MEAM (force field) gives FeCo8Ni3 (space group P-31m) (remark: without LO-TO splitting) a highest phonon wavenumber at q = 0 (without LO–TO splitting) of 309 cm-1.
DFT-r2SCAN predicts that BaYCuSe3 (space group P21/m) has an average electron effective mass of 0.53 m_e.
DFT-r2SCAN gives Br₂Cl₄Cs₂Sn(100) surface (space group I4/mmm, #139) (film thickness 11.3 Å) a calculated minimum vertical band gap of 2.699 eV.
DFT-r2SCAN predicts that Ca₅Mg (space group P6̄m2, #187) has a unit-cell edge length a of 3.876 Å and a length of lattice vector c of 18.47 Å.
DFT-PBEsol gives lead at the magnesium position (PbMg) in MgSnTi₂ (space group P4/mmm, #123) (1/8 substitution) an average DOS within approximately ±0.4 eV of the Fermi level of 0.976 states/eV per atom.
DFT-HSE06 gives Al₃As₃InSb(010) surface (space group Cm, #8) (film thickness 10.4 Å) an E_vac − E_VBM of 5.56 eV.
rMS-RPBEl gives the neutral tantalum vacancy (VTa) (site 3 of 3) in Mo₃Ta₅ (space group P4/mmm, #123) (supercell size: 32 atoms, chemical potential limit: Mo-rich) (remark: doubtful: it includes the strain energy of another functional's geometry) an E_f of 4.09 eV.
DFT-HSE06 predicts that CoPd₂ (space group I4/mmm, #139) has a total magnetic moment per atom of 0.93 Bohr magnetons per atom.
DFT-HSE06 gives BaBiCu(110) surface (space group I4₁md, #109) (film thickness 8.3 Å) an E_vac − E_VBM of 3.75 eV.
rVV10 predicts that a two-dimensional structure of Br₆Mg₂Ni (space group C2/m, #12) (2 layers thick) has a cleaving energy of 0.27 J m⁻².
PET-MAD-S 1.6 (machine-learned potential) predicts that Cu₂In₂Sn (space group C2/c, #15) has a lowest Γ-point phonon frequency excluding acoustic modes (imaginary reported as negative) of 33.36 cm-1.
PBEsol+D3 predicts that Ag₂I₆Te (space group R3̄, #148) has an elastic stiffness coefficient c33 of 33.24 GPa, an elastic stiffness coefficient c44 of 11.67 GPa and a Hill-averaged Poisson ratio of 0.310.